Calculated properties

Task: estimate the r²SCAN result for the (123) surface of Ag2MnGeS4 (space group I-4) (remark: may be polar).
Answer: surface energy per unit area 0.55 J/m²

Task: estimate the r2SCAN+D4 result for C6H4P4N2F8 (space group P-1, #2).
Answer: K_0 8 GPa